{"compound": "O at the Σ13 (431)[-111] symmetric tilt grain boundary in fcc Cu", "system": "substituting for Cu, 1.02 solute atoms per nm²", "method": "LAK + Landauer transport", "remark": "the same calculation in r2SCAN missed its lab check on pure metals' clean boundaries; may not be converged", "Δγ_GB (specific resistance change from the clean GB) [fΩ m²]": 0.14, "specific resistance [fΩ m²]": 0.287, "average reflection probability R [%]": 24.9, "Landauer conductance divided by cross-sectional area [×10¹⁵ S/m²]": 0.8678}
{"compound": "S substituting for Al at the Σ3 (111)[1-10] symmetric tilt grain boundary in CsCl-type RuAl", "system": "1.62 solute atoms per nm²", "method": "r²SCAN + Landauer transport", "remark": "this method missed its lab check on pure metals' clean boundaries; may not be converged", "Δγ_GB (specific resistance change from the clean GB) [fΩ m²]": -0.1, "specific resistance [fΩ m²]": 1.41, "average reflection probability R [%]": 66.2, "Landauer conductance divided by cross-sectional area [×10¹⁵ S/m²]": 0.4698}
{"compound": "W at the Σ3 (110) twist grain boundary in bcc Mo", "system": "substituting for Mo, 1.19 solute atoms per nm²", "method": "PBEsol + Landauer transport", "remark": "the same calculation in r2SCAN missed its lab check on pure metals' clean boundaries; the solute hardly binds there; the solute's site lies off the boundary plane; may not be converged", "Δγ_GB (specific resistance change from the clean GB) [fΩ m²]": 0, "specific resistance [fΩ m²]": 0.741, "average reflection probability R [%]": 47.0, "Landauer conductance divided by cross-sectional area [×10¹⁵ S/m²]": 0.6345}
{"compound": "Al at the Σ11 (113)[1-10] symmetric tilt grain boundary in fcc Rh", "system": "substituting for Rh, 2.78 solute atoms per nm²", "method": "LAK + Landauer transport", "remark": "the same calculation in r2SCAN missed its lab check on pure metals' clean boundaries; may not be converged", "Δγ_GB (specific resistance change from the clean GB) [fΩ m²]": 0.129, "specific resistance [fΩ m²]": 0.315, "average reflection probability R [%]": 42.9, "Landauer conductance divided by cross-sectional area [×10¹⁵ S/m²]": 1.363}
{"compound": "O at the (10-13)[1-210] symmetric tilt grain boundary in hcp Ru", "system": "interstitial site, solute coverage 2.25 atoms/nm²", "method": "r²SCAN + Landauer transport", "remark": "this method missed its lab check on pure metals' clean boundaries; may not be converged", "Δγ_GB (specific resistance change from the clean GB) [fΩ m²]": 0.099, "specific resistance [fΩ m²]": 0.417, "average reflection probability R [%]": 42.3, "Landauer conductance divided by cross-sectional area [×10¹⁵ S/m²]": 1.014}
{"compound": "interstitial O at the Σ7 (321)[-111] symmetric tilt grain boundary in CsCl-type NiAl", "system": "3.26 solute atoms/nm²", "method": "r²SCAN + Landauer transport", "remark": "this method missed its lab check on pure metals' clean boundaries; the solute changed the boundary's structure; may not be converged", "Δγ_GB (specific resistance change from the clean GB) [fΩ m²]": 0.205, "specific resistance [fΩ m²]": 0.944, "average reflection probability R [%]": 49.7, "Landauer conductance divided by cross-sectional area [×10¹⁵ S/m²]": 0.5263}